formula & symmetry & system & method & remark & result \\
\hline
NiCo₂Ru & Cm & under biaxial strain of +4.5% in the (010) plane, other dimensions fixed & DFT-PBEsol & doubtful & elastic strain energy 65.14 meV atom⁻¹ \\
Al₈Au & I4/mmm & -0.75% equibiaxial strain in (100) & MACE-MPA-0 (machine-learned potential) & - & elastic strain energy 0.527 meV atom⁻¹; ⟨σ∥⟩ (tension positive) -0.663 GPa \\